Computed values

Bi2RuFeO6 (space group No. 12), 1.5 GPa / HSE03 / magnetic moment: 0.60 μB/atom
SbFeO2F2 (space group C2/c) / WC / magnetic moment: 0.00 μB/atom